Q: What does DFT-r2SCAN give for the (110) surface of PrRu2Si2 (Fddd)?
A: The work function is 4.1 eV.

Q: What does DFT-r2SCAN give for a (001)-oriented Mo2TiSb surface (P4/nmm, tetragonal)?
A: The work function is 4.3 eV.

Task: estimate the DFT-r2SCAN result for a (10-11)-oriented GaNi3Mn2 surface (P63/mmc, hexagonal).
Answer: work function 4.1 eV

Q: What does DFT-r2SCAN give for a (210)-oriented Cr3Si-type OsMo3 surface?
A: The work function is 4.5 eV.

Q: What does r²SCAN+rVV10 give for a (001)-oriented La2Sb surface (I4/mmm, tetragonal)?
A: The work function is 3.1 eV.

Q: What does DFT-r2SCAN give for a (10-11)-oriented AlHf2N MAX phase surface?
A: The work function is 4.0 eV.

Q: What does DFT-r2SCAN give for the (021) surface of MnPd15S16 (C2/m)?
A: The work function is 5.1 eV.

Task: estimate the DFT-r2SCAN result for a (107)-oriented Ag6Ba2As5 surface (I4/mmm, tetragonal).
Answer: work function 4.0 eV

Q: What does DFT-r2SCAN give for the (110) surface of Hf3Zr5N2 (Ibam)?
A: The work function is 3.7 eV.

Q: What does DFT-PBEsol give for the (112) surface of ZrGaAl2 (P4/mmm)?
A: The work function is 4.2 eV.

Q: What does DFT-r2SCAN give for a (20-25)-oriented PtNi3Mg2 surface (R-3m, rhombohedral)?
A: The work function is 4.0 eV.

Q: What does DFT-r2SCAN give for a (110)-oriented Ta2HfN surface (P4/nmm, tetragonal)?
A: The work function is 4.0 eV.

Task: estimate the DFT-r2SCAN result for the (110) surface of W2C (Pnnm).
Answer: work function 4.3 eV
In the lab, W2C (phase not stated) shows a work function of 4.58 eV (Richardson value, A = 190 A/cm2K2, thermionic emission).

Task: estimate the DFT-r2SCAN result for a (001)-oriented Au2Y2TbAs4 surface (C2/m, monoclinic).
Answer: work function 5.3 eV

Task: estimate the DFT-r2SCAN result for the (0001) surface of MgAg2 (P-3m1).
Answer: work function 4.2 eV

Task: estimate the DFT-r2SCAN result for a (10-1)-oriented IrCu2O5 surface (C2/c, monoclinic).
Answer: work function 6.4 eV

Task: estimate the DFT-r2SCAN result for a (116)-oriented Re2V surface (I4/mmm, tetragonal).
Answer: work function 4.4 eV

Task: estimate the DFT-r2SCAN result for a (110)-oriented NiTa surface (P4/nmm, tetragonal) (spin polarisation off).
Answer: work function 4.7 eV

Task: estimate the DFT-r2SCAN result for the (210) surface of Fe9Ga (P4/m).
Answer: work function 4.5 eV

Q: What does r²SCAN+rVV10 give for the (101) surface of NdScNi (Pnma) (no spin)?
A: The work function is 2.9 eV.

Q: What does DFT-r2SCAN give for a (010)-oriented ZnY2 surface (Pnma, orthorhombic)?
A: The work function is 3.3 eV.

Q: What does DFT-r2SCAN give for a (011)-oriented PdNiSi2 surface (P21/m, monoclinic) (spin polarisation off)?
A: The work function is 4.8 eV.

Task: estimate the DFT-r2SCAN result for a (001)-oriented RuNiTa2 surface (Cmcm, orthorhombic).
Answer: work function 4.4 eV

Q: What does DFT-r2SCAN give for a (001)-oriented GaNi2Co3 surface (C2/m, monoclinic)?
A: The work function is 4.8 eV.